Simulation summary

formula & space group & system & theory & remark & result \\
\hline
MgNiIn5 & P4/mmm, no. 123 & Ag(Mg) defect, 1-in-4 replacement & LDA & doubtful: it includes the strain energy of another functional's geometry & energy of substitution 0.63 eV \\
CaGa2SiN4 & I-42m & (100) surface, 12.3 Å film & r2SCAN+rVV10 & - & VBM depth below vacuum 5.59 eV \\
Ag3Cu2Al2 & R3m, no. 160 & (11-20) surface, thickness t = 7.0 Å & r2SCAN & - & theoretical Eg 0.00 eV \\
Sr2SbSnP & P21/m & (010) surface, 13.2 Å film & HSE06 & - & VBM depth below vacuum 4.03 eV \\